Task: estimate the r2SCAN result for a neutral N interstitial in Ag (space group Fm-3m) (27-atom cell, from the pure elements).
Answer: defect formation energy 3.4 eV

Task: estimate the PBE result for a neutral N vacancy (site 2 of 3) in Sc4InN5 (space group R-3m) (30-atom cell, from the pure elements) (remark: doubtful: it includes the strain energy of another functional's geometry).
Answer: defect formation energy 2.0 eV

As measured, Au (Fm-3m) has a mean surface energy of 1.39 J/m² (polycrystal).
Task: estimate the LDA result for the (0001) surface plane of 2H-gold (slab thickness = 17.1 Å) (remark: doubtful: it includes the strain energy of another functional's geometry).
Answer: γ_surf 1.5 J/m2

Task: estimate the rigid-ion Morse (force field) result for Al2SnO5 (space group Cmcm, orthorhombic).
Answer: G_H 84.69 GPa, VRH Young's modulus 221.2 GPa, highest phonon frequency at q = 0 for the cell used in the calculation 930.0 cm-1, Poisson's ratio (Hill) 0.306, aggregate compressional wave velocity V_P 7.895 km/s and transverse acoustic velocity v_T in polycrystalline form 4.174 km/s